First-principles data

When Ta at the (10-12)[1-210] symmetric tilt grain boundary in hcp Ru (substituting for Ru, 1.46 solute atoms per nm²) is calculated with r2SCAN meta-GGA, the minimum Ta-Ru internuclear distance is 2.60 Å, the tantalum solute charge by Bader partitioning is 1.41 e and the change in grain boundary normal expansion with respect to the clean boundary is 0.03 Å.